DFT results

crystal & space group & system & theory & remark & result \\
\hline
Cs2TeI6 & Fm-3m & Nb on Te's site & r²SCAN+rVV10 with HSE06 band edges & - & number of unpaired electrons in the +1 charge state 0.00; number of unpaired electrons in the 0 charge state 1 \\
yavapaiite-type BaGeP$_{2}$O$_{8}$ & - & germanium vacancy (V$_{Ge}$) & r²SCAN with HSE06 band edges & - & number of unpaired electrons in the -3 charge state 1; number of unpaired electrons in the -4 charge state 0.00 \\
tetragonal strontium zirconium trioxide & #140 & lanthanum at the strontium position (La$_{Sr}$) & r²SCAN with HSE06 band edges & further charges may be stable; The perfect crystal gains by a distortion that a defect or a carrier set off in another calculation, so it is probably unstable at 0 K, and these numbers are for the undistorted form & number of unpaired electrons in the +1 charge state 0.00; number of unpaired electrons in the 0 charge state 1 \\
BaGeOF4 & Pbcm & N on O's site & r²SCAN with HSE06 band edges & - & number of unpaired electrons in the +1 charge state 0.00; number of unpaired electrons in the 0 charge state 1; number of unpaired electrons in the -1 charge state 0.00 \\
calcium scandium oxide & #63 & lanthanum at the calcium position (La$_{Ca}$) & r²SCAN with HSE06 band edges & further charges may be stable & number of unpaired electrons in the +1 charge state 0.00; number of unpaired electrons in the 0 charge state 1 \\
SnHfO$_{4}$ & #65 & aluminum at the hafnium position (Al$_{Hf}$) & r²SCAN with HSE06 band edges & further charges may be stable & number of unpaired electrons in the 0 charge state 1; number of unpaired electrons in the -1 charge state 0.00 \\
ScBiS$_{3}$ & #11 & lead at the bismuth position (Pb$_{Bi}$) & r²SCAN+rVV10 with HSE06 band edges & further charges may be stable & number of unpaired electrons in the 0 charge state 1; number of unpaired electrons in the -1 charge state 0.00 \\
beta-trisilicon tetranitride & - & boron at the nitrogen position (B$_{N}$), Wyckoff 2c, x = 1/3, y = 2/3, z = 0.25 & r²SCAN with HSE06 band edges & - & number of unpaired electrons in the +2 charge state 2; number of unpaired electrons in the +1 charge state 1; number of unpaired electrons in the 0 charge state 0.00; number of unpaired electrons in the -1 charge state 1; number of unpaired electrons in the -2 charge state 0.00 \\
Cs$_{3}$B$_{6}$H$_{12}$Se$_{4}$Br & #186 & bromine vacancy (V$_{Br}$) & r²SCAN with HSE06 band edges & - & number of unpaired electrons in the +1 charge state 0.00; number of unpaired electrons in the 0 charge state 1 \\
Y$_{2}$MoO$_{12}$Se$_{3}$ & #2 & magnesium at the yttrium position (Mg$_{Y}$), lattice site 2i, frac. coords [0.27, 0.36, 0.49] & r²SCAN with HSE06 band edges & - & number of unpaired electrons in the +2 charge state 1; number of unpaired electrons in the +1 charge state 0.00; number of unpaired electrons in the 0 charge state 1; number of unpaired electrons in the -1 charge state 0.00 \\
chalcopyrite AgGaS2 & I-42d & N on S's site & r²SCAN with HSE06 band edges & - & number of unpaired electrons in the 0 charge state 1; number of unpaired electrons in the -1 charge state 0.00 \\
palladium(II) selenite & #11 & lithium interstitial (Li$_{i}$) & r²SCAN+rVV10 with HSE06 band edges & - & number of unpaired electrons in the +1 charge state 0.00; number of unpaired electrons in the 0 charge state 1 \\
lithium niobate-type zinc metagermanate & - & aluminum at the germanium position (Al$_{Ge}$) & r²SCAN with HSE06 band edges & further charges may be stable & number of unpaired electrons in the 0 charge state 1; number of unpaired electrons in the -1 charge state 0.00 \\
Sr$_{3}$TeS$_{2}$ & #71 & strontium vacancy (V$_{Sr}$), lattice site 4i, frac. coords [0, 0, 0.32] & r²SCAN+rVV10 with HSE06 band edges & further charges may be stable & number of unpaired electrons in the +2 charge state 0.00; number of unpaired electrons in the -1 charge state 1; number of unpaired electrons in the -2 charge state 0.00 \\
R-diniobium pentoxide & - & chlorine at the oxygen position (Cl$_{O}$), lattice site 4i, frac. coords [0.15, 0, 0.51] & r²SCAN with HSE06 band edges & further charges may be stable & number of unpaired electrons in the +1 charge state 0.00; number of unpaired electrons in the 0 charge state 1 \\
PdCaP$_{2}$O$_{7}$ & #74 & carbon at the oxygen position (C$_{O}$), Wyckoff 16j, x = 0.22, y = 0.14, z = 0.44 & r²SCAN with HSE06 band edges & further charges may be stable & number of unpaired electrons in the 0 charge state 0.00; number of unpaired electrons in the -1 charge state 1 \\
orthorhombic zinc tantalate & - & zinc vacancy (V$_{Zn}$) & r²SCAN with HSE06 band edges & - & number of unpaired electrons in the +3 charge state 1; number of unpaired electrons in the +2 charge state 0.00; number of unpaired electrons in the -2 charge state 0.00 \\
Sn$_{3}$GeO$_{8}$ & #71 & nitrogen at the oxygen position (N$_{O}$), Wyckoff site 4h, x = 0, y = 0.2, z = 0.5 & r²SCAN with HSE06 band edges & - & number of unpaired electrons in the +3 charge state 0.00; number of unpaired electrons in the +2 charge state 1; number of unpaired electrons in the +1 charge state 0.00; number of unpaired electrons in the 0 charge state 1; number of unpaired electrons in the -1 charge state 0.00 \\
ZrY$_{2}$CaO$_{6}$ & #146 & fluorine at the oxygen position (F$_{O}$), 9b site (0.06, 0.67, 0.27) & r²SCAN with HSE06 band edges & further charges may be stable & number of unpaired electrons in the +1 charge state 0.00; number of unpaired electrons in the 0 charge state 1 \\
Sr$_{2}$OCN$_{2}$ & #166 & lithium at the strontium position (Li$_{Sr}$) & r²SCAN with HSE06 band edges & further charges may be stable & number of unpaired electrons in the 0 charge state 1; number of unpaired electrons in the -1 charge state 0.00 \\
Bi$_{2}$BaB$_{4}$O$_{10}$ & #14 & boron vacancy (V$_{B}$), on the 4e position, fractional coordinates 0.2, 0.13, 0.66 & r²SCAN with HSE06 band edges & further charges may be stable & number of unpaired electrons in the +3 charge state 0.00; number of unpaired electrons in the +2 charge state 1; number of unpaired electrons in the +1 charge state 0.00; number of unpaired electrons in the -1 charge state 0.00; number of unpaired electrons in the -3 charge state 0.00 \\
Ruddlesden–Popper Zr$_{2}$Ba$_{3}$O$_{7}$ & - & aluminum at the zirconium position (Al$_{Zr}$) & r²SCAN with HSE06 band edges & further charges may be stable & number of unpaired electrons in the 0 charge state 1; number of unpaired electrons in the -1 charge state 0.00 \\
magnesium orthogermanate & #74 & native magnesium interstitial (Mg$_{i}$) & r²SCAN with HSE06 band edges & further charges may be stable & number of unpaired electrons in the +2 charge state 0.00; number of unpaired electrons in the +1 charge state 1 \\
alpha-trimagnesium dinitride & - & copper at the magnesium position (Cu$_{Mg}$) & r²SCAN with HSE06 band edges & further charges may be stable & number of unpaired electrons in the +1 charge state 2; number of unpaired electrons in the 0 charge state 1; number of unpaired electrons in the -1 charge state 0.00 \\
barium pentatitanate & #14 & native oxygen interstitial (O$_{i}$) & r²SCAN with HSE06 band edges & further charges may be stable & number of unpaired electrons in the +4 charge state 0.00; number of unpaired electrons in the +3 charge state 1; number of unpaired electrons in the 0 charge state 0.00; number of unpaired electrons in the -2 charge state 0.00 \\
Ta$_{2}$Ca$_{4}$O$_{9}$ & #14 & chlorine at the oxygen position (Cl$_{O}$), on the 4e position, fractional coordinates 0.17, 0.17, 0.55 & r²SCAN with HSE06 band edges & further charges may be stable & number of unpaired electrons in the +1 charge state 0.00; number of unpaired electrons in the 0 charge state 1 \\
Ti$_{2}$CaO$_{5}$ & #55 & titanium vacancy (V$_{Ti}$), on the 4e position, fractional coordinates 0, 0, 0.24 & r²SCAN with HSE06 band edges & further charges may be stable & number of unpaired electrons in the +4 charge state 2; number of unpaired electrons in the +3 charge state 1; number of unpaired electrons in the +2 charge state 0.00; number of unpaired electrons in the 0 charge state 0.00; number of unpaired electrons in the -2 charge state 0.00; number of unpaired electrons in the -4 charge state 0.00 \\
BiSb$_{3}$O$_{9}$ & #11 & tin at the bismuth position (Sn$_{Bi}$) & r²SCAN with HSE06 band edges & - & number of unpaired electrons in the +1 charge state 0.00; number of unpaired electrons in the 0 charge state 1; number of unpaired electrons in the -1 charge state 0.00 \\
MgSn(BO3)2 & R-3 & Be on B's site & r²SCAN with HSE06 band edges & - & number of unpaired electrons in the +2 charge state 1; number of unpaired electrons in the +1 charge state 0.00; number of unpaired electrons in the 0 charge state 1; number of unpaired electrons in the -1 charge state 0.00 \\
VK$_{3}$O$_{3}$S & #11 & barium at the potassium position (Ba$_{K}$), on the 2e position, fractional coordinates 0.26, 0.25, 0.5 & r²SCAN with HSE06 band edges & further charges may be stable & number of unpaired electrons in the +1 charge state 0.00; number of unpaired electrons in the 0 charge state 1 \\
W$_{2}$O$_{11}$P$_{2}$ & #62 & carbon at the oxygen position (C$_{O}$), 4c position, (x, y, z) = (0.33, 0.25, 0.52) & r²SCAN with HSE06 band edges & - & number of unpaired electrons in the +2 charge state 0.00; number of unpaired electrons in the +1 charge state 1; number of unpaired electrons in the 0 charge state 0.00 \\
Al$_{3}$AgAs$_{2}$Se$_{2}$ & #115 & selenium vacancy (V$_{Se}$) & r²SCAN with HSE06 band edges & - & number of unpaired electrons in the +2 charge state 0.00; number of unpaired electrons in the 0 charge state 0.00; number of unpaired electrons in the -1 charge state 1; number of unpaired electrons in the -2 charge state 0.00 \\